DFT results

monoclinic GeSiN2O (No. 8), neutral N vacancy (next to 2 Ge and 1 Si), 30-atom cell, μ_i = μ_i(pure element) by DFT (PBEsol) (remark: doubtful) => E_form 3.81 eV
ThSbSe (P4/nmm), neutral Se vacancy, 24-atom cell, from the pure elements by DFT-LDA (remark: doubtful: it includes the strain energy of another functional's geometry) => E_form 4.47 eV
rhombohedral W2Zr2C3 (No. 160), neutral interstitial C, 28-atom cell, μ_i = μ_i(pure element) by DFT (PBEsol) => E_form 0.22 eV
rhombohedral Al6C3N2 (No. 166), neutral N-on-Al antisite defect (next to 1 C and 3 N), 33-atom cell, μ_i = μ_i(pure element) by PBE+D3(BJ) (remark: doubtful: it includes the strain energy of another functional's geometry) => E_form 5.20 eV
Rb2SbCl6 (Fm-3m), neutral O interstitial, 36-atom cell, from the pure elements by DFT (PBEsol) => E_form 0.20 eV
Ga4PAs2Sb (P3m1), neutral As-on-Ga antisite (next to 3 As and 1 P), 32-atom cell, from the pure elements by DFT (PBE) => E_form 1.84 eV
hexagonal Rh3LaB2 (No. 191), neutral La vacancy, 36-atom cell, μ_i = μ_i(pure element) by DFT (PBE) => E_form 2.57 eV
tetragonal In3Cu3VTi (No. 99), neutral vanadium vacancy, 32-atom cell, μ_i = μ_i(pure element) by MACE-MPA-0 (machine-learned potential) => E_form -1.02 eV
CdHgSSe (P3m1), neutral Cd vacancy, 36-atom cell, from the pure elements by DFT (PBE) => E_form 3.18 eV
orthorhombic MnMgF4 (No. 65), neutral F vacancy (next to 1 Mg and 2 Mn), 24-atom cell, μ_i = μ_i(pure element) by DFT (PBE) => E_form 5.52 eV
NbMoSe4 (P-6m2), neutral Se vacancy (next to 3 Nb), 24-atom cell, from the pure elements by DFT (PBEsol) (remark: doubtful: it includes the strain energy of another functional's geometry) => E_form 2.58 eV
monoclinic Cd2AgCCl (No. 6), neutral interstitial Cl, 30-atom cell, μ_i = μ_i(pure element) by DFT-LDA (remark: doubtful: it includes the strain energy of another functional's geometry) => E_form 0.24 eV